Computed values

Task: estimate the r²SCAN+rVV10 result for the reaction Al(PMe3)2* + 3 F* → Al vacancy + AlF3(PMe3)2(g) at a top Al atom (originally bonded to 3 F and 3 O) on α-Al2O3(0001) slab with a fluorinated surface holding 10.2 F per nm² (reconstructed surface, 1.37 nm² cell) (remark: not checked against measurements; a state may be metastable; the starting site has a lower form; the surface has many rebuilt forms, and lower ones may exist).
Answer: energy required for desorption of the etch product 4.74 eV

Task: estimate the ωB97M-V//r²SCAN+rVV10 result for the reaction Ga(acac)* + 2 F* → Ga vacancy + GaF2(acac)(g) at a top Ga atom (originally bonded to 6 F) on GaF3(01-12) surface at a six-coordinate site (surface unit cell of 2.01 nm²) (remark: not checked against measurements).
Answer: energy required for desorption of the etch product 4.60 eV

Task: estimate the rev-vdW-DF2//r²SCAN+rVV10 result for the reaction Hf(acac)3* + F* → HfF(acac)3(g) at the added Hf atom (originally bonded to 6 F) on HfF4(100) with an extra HfF4 formula unit (surface unit cell of 1.52 nm²) (remark: not checked against measurements; a state may be metastable; crowded by its periodic images).
Answer: energy required for desorption of the etch product 2.83 eV

Task: estimate the r²SCAN+rVV10 result for the reaction Y(NH3)* + 3 F* → Y vacancy + YF3(NH3)(g) at a top Y atom (originally bonded to 8 F) on YF3 surface with (010) orientation (surface unit cell of 1.66 nm²) (remark: not checked against measurements).
Answer: energy required for desorption of the etch product 6.35 eV

Task: estimate the ωB97M-V//r²SCAN+rVV10 result for the reaction Al(NMe2)2* + F* → Al vacancy + AlF(NMe2)2(g) at a top Al atom (originally bonded to 5 F) on α-AlF3(01-12), five-coordinated site (surface unit cell of 1.92 nm²) (remark: not checked against measurements; a state may be metastable).
Answer: energy required for desorption of the etch product 4.61 eV

Task: estimate the HSE06-D3(BJ)//r²SCAN+rVV10 result for the reaction Hf(C2H5)2* + 2 F* → Hf vacancy + HfF2(C2H5)2(g) at a top Hf atom (originally bonded to 6 F) on amorphous form of HfF4 (surface unit cell of 1.39 nm²) (remark: not checked against measurements; one site of one small amorphous model).
Answer: energy required for desorption of the etch product 2.91 eV

Task: estimate the RPBE//r²SCAN+rVV10 result for the reaction HfH3* + F* → Hf vacancy + HfH3F(g) at a top Hf atom (originally bonded to 5 F and 1 O) on a-HfO2 with an areal fluorine density of 6.7×10¹⁴ cm⁻² (surface unit cell of 1.19 nm²) (remark: not checked against measurements; one patch of a glass that a learned potential made; the surface is metastable, as it has a lower form).
Answer: energy required for desorption of the etch product 2.71 eV

Task: estimate the RPBE//r²SCAN+rVV10 result for the reaction InCl3(N2H4)2* + 3 H* (on O) → In vacancy holding 3 H + InCl3(N2H4)2(g) at a top In atom (originally bonded to 5 O) on clean bixbyite In2O3(111) (surface unit cell of 1.78 nm²) (remark: not checked against measurements; a state may be metastable).
Answer: energy required for desorption of the etch product 1.17 eV

Q: What does rev-vdW-DF2//r²SCAN+rVV10 give for the reaction GaH2* + F* → Ga vacancy + GaH2F(g) at a top Ga atom (originally bonded to 3 F and 2 O) on fluorinated beta-Ga2O3(010), 11.6 F/nm² (surface unit cell of 1.37 nm²) (remark: not checked against measurements; a state may be metastable; the surface is metastable, as it has a lower form)?
A: The energy required for desorption of the etch product is 2.96 eV.

Task: estimate the rev-vdW-DF2//r²SCAN+rVV10 result for the reaction Zn(C2H5)* + Cl* → Zn vacancy + ZnCl(C2H5)(g) at a top Zn atom (originally bonded to 4 Cl) on (100) surface of δ-ZnCl2 (surface unit cell of 1.82 nm²) (remark: not checked against measurements).
Answer: energy required for desorption of the etch product 1.46 eV

Task: estimate the rev-vdW-DF2//r²SCAN+rVV10 result for the reaction Ni(py)2* + 2 Cl* → Ni vacancy + NiCl2(py)2(g) (py = pyridine) at a top Ni atom (originally bonded to 5 Cl) on NiCl2 surface with (10-14) orientation (surface unit cell of 1.44 nm²) (remark: not checked against measurements; a structure isn't fully relaxed; another spin state is close in energy; its electronic state is in doubt).
Answer: energy required for desorption of the etch product 1.92 eV

Q: What does RPBE//r²SCAN+rVV10 give for the reaction Zn(Me2amd)2* → Zn vacancy + Zn(Me2amd)2(g) (Me2amd = N,N'-dimethylacetamidinate) at a top Zn atom (originally bonded to 4 F and 1 O) on fluorinated wz-ZnO(10-10), 11.9 F nm⁻² (surface unit cell of 1.34 nm²) (remark: not checked against measurements; the surface is metastable, as it has a lower form)?
A: The energy required for desorption of the etch product is 0.02 eV.

Q: What does HSE06-D3(BJ)//r²SCAN+rVV10 give for the reaction Zr(CH3)3* + F* → Zr vacancy + ZrF(CH3)3(g) at a top Zr atom (originally bonded to 6 F) on amorphous ZrF4 (1.39 nm² cell) (remark: not checked against measurements; one site of one small amorphous model)?
A: The energy required for desorption of the etch product is 2.38 eV.

Q: What does r²SCAN+rVV10 give for the reaction CoCl2(TMEDA)* → CoCl2(TMEDA)(g) (TMEDA = tetramethylethylenediamine) at the added Co atom (originally bonded to 3 Co) on Co(0001) slab with an adatom (surface unit cell of 1.31 nm²) (remark: not checked against measurements; a ligand lies nearer to the terrace than to the adatom; a state may be metastable)?
A: The energy required for desorption of the etch product is 3.51 eV.

Task: estimate the RPBE//r²SCAN+rVV10 result for the reaction Mg(C2H5)* + Cl* → Mg vacancy + MgCl(C2H5)(g) at a top Mg atom (originally bonded to 5 Cl) on MgCl2 surface with (10-14) orientation (surface unit cell of 1.56 nm²) (remark: not checked against measurements).
Answer: energy required for desorption of the etch product 1.33 eV

Task: estimate the RPBE//r²SCAN+rVV10 result for the reaction La(hfac)2* + F* → La vacancy + LaF(hfac)2(g) at a top La atom (originally bonded to 9 F) on LaF3 surface with (0001) orientation (surface unit cell of 1.33 nm²) (remark: not checked against measurements; a state may be metastable).
Answer: energy required for desorption of the etch product 0.24 eV